Computed values

| Formula | Case | Method | Remark | Result |
|---|---|---|---|---|
| MoTe₂ (2H polytype, P63/mmc) containing 2.6×10²⁰ I atoms per cm³ on 1% of its Te lattice sites | bulk layered material, ordered neutral dopants, lattice constants fixed at pristine r2SCAN+rVV10 values, SOC neglected | TASK on r²SCAN+rVV10 geometries | not checked against measurements | dopant scattering potential for electrons (rms matrix element times cell volume, between states 0.71 Å⁻¹ apart and 0.00 eV from the band edge) 36 eV Å³ |
| germanium-doped cubic SrTiO₃ (space group Pm-3m), 12.5% Ti-site substitution, 2.1×10²¹ cm⁻³ | periodically repeated neutral dopants, lattice constants fixed at the undoped r2SCAN values, no SOC | HSE06 on r²SCAN geometries | not checked against measurements | dopant scattering potential for electrons (rms matrix element times cell volume, between states 0.80 Å⁻¹ apart and 0.09 eV from the band edge) 96 eV Å³ |
| GaN (P63mc) with P on 2.78% of the N sites (1.2×10²¹ cm⁻³) | periodic array of neutral dopants, at the undoped r2SCAN lattice, no spin-orbit coupling | LAK on r²SCAN geometries | not checked against measurements | dopant scattering potential for electrons (rms matrix element times cell volume, between states 0.61 Å⁻¹ apart and 1.21 eV from the band edge) 23 eV Å³ |
| I-doped wurtzite CdSe (P6₃mc) with I on 2.78% of the Se sites (4.9×10²⁰ cm⁻³) | neutral dopant repeated periodically, cell clamped at the dopant-free r2SCAN+rVV10 lattice, SO coupling ignored | HSE06 on r²SCAN geometries | not checked against measurements | dopant scattering potential for electrons (rms matrix element times cell volume, between states 0.45 Å⁻¹ apart and 0.98 eV from the band edge) 7 eV Å³ |